Within HISS, a C atom occupying a N lattice site paired with a missing N atom in beta-Si3N4 in P6_3/m (on N bonded to 3 Si at 1.74 Å on average and N bonded to 3 Si at 1.74 Å on average, magnetization 0 μB per cell at charge -2 and 1 μB per cell at charge -3) (remark: the pair isn't bound at some charges; such values missed their lab check) is found to have a lattice relaxation energy in charge state -2, starting from the relaxed structure of charge state -3 of 0.99 eV, a Huang-Rhys parameter for charge state -2, from the relaxed geometry of charge state -3 of 15, an effective phonon energy ħΩ in charge state -2, along the -2/-3 configuration coordinate of 56 meV, a lattice relaxation energy in charge state -3, starting from the relaxed structure of charge state -2 of 0.87 eV, a Huang-Rhys parameter for charge state -3, from the relaxed geometry of charge state -2 of 14 and an effective phonon energy ħΩ in charge state -3, along the -2/-3 configuration coordinate of 52 meV.